Relaxed structures from a DFT study of N on O's site next to interstitial H in Al2O3 (C2/m); at a 3-fold site of O

They can include metastable forms, forms that only their symmetry keeps from distorting, and reference structures, such as a clean host or a free molecule. Many lattices were held, and may come from another functional. Learned potentials proposed many of the starting structures, and made any amorphous part.

A supercell with the defect (40 Al, 1 H, 1 N and 59 O atoms), relaxed in r2SCAN:
101
Lattice="4.5511 -7.275 5.4425 -4.5511 -7.275 -5.4425 2.7066 0 -10.9108" pbc="T T T"
Al -1.176 -7.278 -14.74
O -0.771 -7.278 -13.032
Al -1.073 -8.739 -11.895
Al -1.074 -5.82 -11.894
O 0.752 -11.643 -11.262
O 0.751 -8.732 -11.269
O 0.749 -5.82 -11.273
O 0.751 -2.908 -11.269
O -1.237 -7.28 -10.536
Al 0.597 -10.188 -9.902
Al 0.595 -7.278 -9.909
Al 0.595 -4.363 -9.91
O 2.444 -13.095 -9.585
O 2.439 -10.181 -9.581
O 2.435 -7.274 -9.587
O 2.435 -4.366 -9.587
O 2.439 -1.459 -9.582
Al 3.375 -11.637 -9.297
Al 3.378 -8.726 -9.297
Al -2.531 -7.276 -9.287
Al 3.377 -5.82 -9.3
Al 3.379 -2.914 -9.298
O 0.308 -11.646 -8.755
O 0.282 -8.732 -8.771
O 0.274 -5.82 -8.781
O 0.282 -2.909 -8.771
O 3.781 -11.637 -7.589
O 3.79 -8.724 -7.59
O -2.128 -7.272 -7.581
O 3.79 -5.82 -7.596
O 3.789 -2.916 -7.59
Al 0.683 -8.722 -7.063
Al 0.675 -5.821 -7.077
Al 0.682 -2.919 -7.063
Al 0.724 -11.623 -7.043
O 1.637 -13.096 -6.766
O 1.641 -10.163 -6.772
O 1.626 -7.268 -6.79
O 1.626 -4.373 -6.79
O 1.641 -1.478 -6.771
Al 3.478 -10.177 -6.452
Al 3.47 -7.27 -6.459
Al 3.469 -4.37 -6.459
Al -2.442 -8.727 -6.45
Al -2.443 -5.82 -6.45
O -0.586 -11.628 -5.809
O -0.614 -8.732 -5.822
O 5.303 -7.272 -5.82
O -0.615 -5.82 -5.826
O -0.615 -2.908 -5.822
O 3.314 -11.636 -5.094
O 3.317 -8.719 -5.087
O -2.6 -7.277 -5.086
O 3.309 -5.82 -5.111
O 3.317 -2.922 -5.087
Al -0.758 -10.188 -4.455
Al 5.148 -8.728 -4.459
Al -0.781 -7.283 -4.464
Al 5.158 -5.82 -4.473
Al -0.781 -4.357 -4.464
O 1.047 -7.298 -4.177
O 1.047 -4.342 -4.177
O 1.084 -13.095 -4.13
O 1.082 -10.184 -4.133
O 1.082 -1.456 -4.132
Al 1.95 -5.82 -3.932
Al 2.021 -11.638 -3.845
Al 2.015 -8.725 -3.845
Al 2.015 -2.915 -3.845
O -1.071 -11.638 -3.315
O -1.085 -8.734 -3.319
O 4.859 -7.27 -3.312
O -1.078 -5.82 -3.326
O -1.086 -2.907 -3.319
H 3.483 -5.821 -2.345
N 2.484 -5.82 -2.19
O 2.423 -11.643 -2.139
O 2.418 -8.751 -2.14
O 2.418 -2.89 -2.141
Al -0.67 -11.64 -1.61
Al -0.669 -8.73 -1.615
Al 5.275 -7.293 -1.601
Al -0.674 -5.821 -1.618
Al -0.669 -2.911 -1.615
O 0.268 -13.095 -1.323
O 0.266 -10.185 -1.321
O 0.269 -7.272 -1.334
O 0.269 -4.369 -1.334
O 0.266 -1.456 -1.322
Al 2.108 -10.188 -1.006
Al 2.113 -7.291 -1.001
Al 2.113 -4.349 -1.001
O 3.965 -7.287 -0.366
O 1.951 -11.639 0.357
O 1.957 -8.727 0.359
O 1.965 -5.82 0.378
O 1.957 -2.914 0.358
Al 3.792 -8.728 0.988
Al 3.789 -5.82 0.993
O 3.48 -7.277 2.128
Al 3.881 -7.276 3.833

A supercell with the defect (40 Al, 1 H, 1 N and 59 O atoms), relaxed in HSE06:
101
Lattice="4.5511 -7.275 5.4425 -4.5511 -7.275 -5.4425 2.7066 0 -10.9108" pbc="T T T"
Al -1.177 -7.278 -14.739
O -0.774 -7.278 -13.031
Al -1.073 -8.739 -11.895
Al -1.075 -5.82 -11.894
O 0.752 -11.643 -11.264
O 0.751 -8.732 -11.271
O 0.748 -5.82 -11.275
O 0.751 -2.908 -11.271
O -1.237 -7.28 -10.534
Al 0.597 -10.188 -9.902
Al 0.596 -7.278 -9.909
Al 0.596 -4.362 -9.909
O 2.445 -13.095 -9.586
O 2.439 -10.182 -9.581
O 2.436 -7.274 -9.588
O 2.436 -4.366 -9.588
O 2.44 -1.459 -9.582
Al 3.374 -11.637 -9.296
Al 3.376 -8.726 -9.297
Al -2.533 -7.277 -9.287
Al 3.375 -5.82 -9.3
Al 3.377 -2.914 -9.297
O 0.311 -11.647 -8.755
O 0.286 -8.732 -8.772
O 0.278 -5.82 -8.782
O 0.286 -2.909 -8.772
O 3.777 -11.637 -7.589
O 3.786 -8.724 -7.59
O -2.132 -7.272 -7.581
O 3.787 -5.82 -7.595
O 3.786 -2.917 -7.59
Al 0.685 -8.722 -7.063
Al 0.677 -5.82 -7.077
Al 0.684 -2.919 -7.063
Al 0.725 -11.623 -7.043
O 1.637 -13.096 -6.765
O 1.64 -10.164 -6.771
O 1.625 -7.268 -6.789
O 1.625 -4.373 -6.789
O 1.64 -1.477 -6.771
Al 3.478 -10.177 -6.452
Al -2.443 -8.727 -6.45
Al 3.469 -7.27 -6.459
Al -2.444 -5.82 -6.45
Al 3.469 -4.37 -6.459
O -0.586 -11.628 -5.811
O -0.615 -8.733 -5.825
O 5.303 -7.272 -5.821
O -0.615 -5.82 -5.829
O -0.615 -2.908 -5.825
O 3.315 -11.636 -5.091
O 3.318 -8.719 -5.084
O -2.599 -7.277 -5.084
O 3.309 -5.82 -5.11
O 3.318 -2.921 -5.085
Al -0.758 -10.188 -4.455
Al 5.148 -8.728 -4.459
Al -0.78 -7.283 -4.464
Al 5.158 -5.82 -4.473
Al -0.78 -4.357 -4.464
O 1.048 -7.298 -4.177
O 1.048 -4.343 -4.177
O 1.084 -13.095 -4.131
O 1.083 -10.184 -4.134
O 1.083 -1.456 -4.133
Al 1.949 -5.82 -3.931
Al 2.019 -11.639 -3.844
Al 2.014 -8.725 -3.844
Al 2.014 -2.915 -3.844
O -1.068 -11.638 -3.316
O -1.082 -8.734 -3.32
O 4.862 -7.269 -3.312
O -1.075 -5.82 -3.327
O -1.082 -2.906 -3.32
H 3.482 -5.821 -2.343
N 2.484 -5.82 -2.189
O 2.419 -11.643 -2.138
O 2.414 -8.751 -2.14
O 2.414 -2.889 -2.14
Al -0.668 -11.64 -1.61
Al -0.667 -8.73 -1.615
Al 5.276 -7.293 -1.601
Al -0.673 -5.82 -1.619
Al -0.667 -2.911 -1.615
O 0.267 -13.095 -1.322
O 0.265 -10.185 -1.321
O 0.268 -7.271 -1.334
O 0.268 -4.369 -1.334
O 0.265 -1.456 -1.321
Al 2.108 -10.188 -1.007
Al 2.112 -7.291 -1.002
Al 2.112 -4.349 -1.002
O 3.965 -7.287 -0.368
O 1.952 -11.638 0.359
O 1.957 -8.727 0.36
O 1.965 -5.82 0.38
O 1.957 -2.914 0.36
Al 3.793 -8.728 0.988
Al 3.789 -5.82 0.993
O 3.484 -7.277 2.127
Al 3.883 -7.276 3.833

A supercell with the defect (40 Al, 1 H, 1 N and 59 O atoms), relaxed in PBEsol:
101
Lattice="4.5511 -7.275 5.4425 -4.5511 -7.275 -5.4425 2.7066 0 -10.9108" pbc="T T T"
Al -1.172 -7.278 -14.737
O -0.751 -7.278 -13.028
Al -1.07 -8.739 -11.893
Al -1.071 -5.82 -11.892
O 0.754 -11.643 -11.253
O 0.754 -8.732 -11.26
O 0.752 -5.82 -11.264
O 0.754 -2.908 -11.26
O -1.238 -7.28 -10.544
Al 0.596 -10.188 -9.902
Al 0.594 -7.278 -9.909
Al 0.594 -4.363 -9.909
O 2.441 -13.095 -9.582
O 2.436 -10.181 -9.577
O 2.433 -7.274 -9.583
O 2.433 -4.366 -9.583
O 2.435 -1.459 -9.577
Al 3.38 -11.637 -9.293
Al 3.384 -8.726 -9.294
Al -2.527 -7.277 -9.285
Al 3.384 -5.82 -9.297
Al 3.385 -2.914 -9.295
O 0.293 -11.647 -8.755
O 0.264 -8.732 -8.773
O 0.254 -5.82 -8.784
O 0.263 -2.909 -8.773
O 3.801 -11.637 -7.585
O 3.81 -8.723 -7.586
O -2.11 -7.272 -7.579
O 3.812 -5.82 -7.592
O 3.81 -2.917 -7.587
Al 0.678 -8.721 -7.064
Al 0.67 -5.82 -7.078
Al 0.677 -2.92 -7.064
Al 0.722 -11.623 -7.042
O 1.643 -13.096 -6.767
O 1.646 -10.161 -6.773
O 1.63 -7.267 -6.793
O 1.63 -4.374 -6.792
O 1.646 -1.48 -6.773
Al 3.472 -7.27 -6.457
Al 3.472 -4.37 -6.457
Al 3.482 -10.177 -6.45
Al -2.442 -8.728 -6.449
Al -2.444 -5.82 -6.45
O -0.585 -11.629 -5.802
O -0.614 -8.733 -5.815
O 5.305 -7.272 -5.81
O -0.615 -5.82 -5.818
O -0.615 -2.907 -5.814
O 3.313 -11.635 -5.101
O 3.316 -8.718 -5.093
O -2.604 -7.277 -5.095
O 3.307 -5.82 -5.116
O 3.317 -2.922 -5.093
Al -0.762 -10.187 -4.456
Al 5.146 -8.728 -4.459
Al -0.786 -7.283 -4.465
Al 5.156 -5.82 -4.472
Al -0.786 -4.357 -4.465
O 1.04 -7.3 -4.176
O 1.04 -4.34 -4.176
O 1.08 -13.095 -4.127
O 1.078 -10.184 -4.129
O 1.078 -1.456 -4.13
Al 1.948 -5.82 -3.932
Al 2.025 -11.638 -3.842
Al 2.019 -8.725 -3.842
Al 2.02 -2.915 -3.843
O -1.092 -11.639 -3.32
O -1.108 -8.734 -3.322
O 4.843 -7.268 -3.312
O -1.1 -5.82 -3.33
O -1.108 -2.907 -3.322
H 3.509 -5.821 -2.365
N 2.498 -5.82 -2.192
O 2.442 -11.643 -2.136
O 2.438 -8.751 -2.138
O 2.438 -2.89 -2.138
Al -0.677 -11.64 -1.613
Al -0.674 -8.729 -1.617
Al 5.273 -7.294 -1.6
Al -0.68 -5.821 -1.621
Al -0.674 -2.912 -1.617
O 0.269 -13.095 -1.327
O 0.268 -10.185 -1.325
O 0.273 -7.271 -1.339
O 0.273 -4.37 -1.339
O 0.268 -1.456 -1.325
Al 2.108 -10.188 -1.006
Al 2.115 -7.288 -1.005
Al 2.116 -4.352 -1.005
O 3.967 -7.286 -0.359
O 1.947 -11.639 0.348
O 1.955 -8.727 0.35
O 1.955 -2.914 0.349
O 1.962 -5.82 0.366
Al 3.789 -8.728 0.987
Al 3.787 -5.82 0.99
O 3.459 -7.277 2.123
Al 3.875 -7.276 3.831

A supercell with the defect (40 Al, 1 H, 1 N and 59 O atoms), relaxed in RPBE:
101
Lattice="4.5511 -7.275 5.4425 -4.5511 -7.275 -5.4425 2.7066 0 -10.9108" pbc="T T T"
Al -1.171 -7.278 -14.737
O -0.736 -7.278 -13.034
Al -1.066 -8.739 -11.898
Al -1.067 -5.82 -11.898
O 0.759 -11.643 -11.252
O 0.758 -8.732 -11.259
O 0.756 -5.82 -11.262
O 0.759 -2.908 -11.258
O -1.243 -7.281 -10.545
Al 0.593 -10.187 -9.898
Al 0.59 -7.278 -9.904
Al 0.59 -4.363 -9.904
O 2.44 -13.095 -9.578
O 2.434 -10.18 -9.573
O 2.43 -7.274 -9.578
O 2.43 -4.366 -9.578
O 2.434 -1.46 -9.573
Al 3.38 -11.637 -9.294
Al 3.385 -8.725 -9.294
Al -2.527 -7.277 -9.286
Al 3.383 -5.82 -9.297
Al 3.385 -2.914 -9.295
O 0.281 -11.645 -8.751
O 0.249 -8.731 -8.768
O 0.24 -5.82 -8.778
O 0.248 -2.91 -8.768
O 3.816 -11.637 -7.591
O 3.825 -8.723 -7.591
O -2.094 -7.272 -7.584
O 3.826 -5.82 -7.596
O 3.825 -2.917 -7.592
Al 0.678 -8.721 -7.064
Al 0.67 -5.82 -7.078
Al 0.677 -2.92 -7.064
Al 0.722 -11.622 -7.043
O 1.646 -13.095 -6.772
O 1.649 -10.161 -6.777
O 1.633 -7.267 -6.797
O 1.632 -4.374 -6.796
O 1.648 -1.48 -6.778
Al 3.486 -10.177 -6.455
Al -2.438 -8.728 -6.455
Al 3.476 -7.27 -6.461
Al -2.439 -5.82 -6.455
Al 3.476 -4.37 -6.461
O -0.581 -11.63 -5.802
O -0.61 -8.734 -5.814
O 5.31 -7.272 -5.809
O -0.61 -5.82 -5.816
O -0.61 -2.907 -5.813
O 3.308 -11.635 -5.103
O 3.312 -8.718 -5.094
O -2.608 -7.277 -5.097
O 3.304 -5.82 -5.115
O 3.312 -2.922 -5.095
Al -0.766 -10.187 -4.452
Al 5.143 -8.729 -4.454
Al -0.79 -7.283 -4.46
Al 5.153 -5.82 -4.468
Al -0.79 -4.357 -4.46
O 1.038 -7.299 -4.168
O 1.038 -4.34 -4.168
O 1.077 -13.095 -4.122
O 1.075 -10.184 -4.125
O 1.075 -1.456 -4.125
Al 1.949 -5.82 -3.93
Al 2.025 -11.638 -3.843
Al 2.02 -8.725 -3.843
Al 2.02 -2.915 -3.843
O -1.107 -11.639 -3.315
O -1.123 -8.735 -3.318
O 4.831 -7.27 -3.308
O -1.116 -5.82 -3.324
O -1.123 -2.906 -3.317
H 3.505 -5.821 -2.355
N 2.502 -5.82 -2.194
O 2.458 -11.643 -2.141
O 2.454 -8.75 -2.144
O 2.453 -2.891 -2.144
Al -0.676 -11.64 -1.613
Al -0.675 -8.73 -1.618
Al 5.273 -7.294 -1.6
Al -0.68 -5.821 -1.62
Al -0.674 -2.911 -1.617
O 0.272 -13.095 -1.333
O 0.271 -10.185 -1.331
O 0.274 -7.272 -1.344
O 0.274 -4.369 -1.344
O 0.271 -1.456 -1.331
Al 2.113 -10.187 -1.011
Al 2.118 -7.288 -1.009
Al 2.118 -4.352 -1.009
O 3.971 -7.285 -0.359
O 1.943 -11.639 0.346
O 1.95 -8.726 0.348
O 1.95 -2.914 0.347
O 1.957 -5.82 0.365
Al 3.785 -8.728 0.991
Al 3.783 -5.82 0.994
O 3.445 -7.277 2.128
Al 3.875 -7.276 3.83
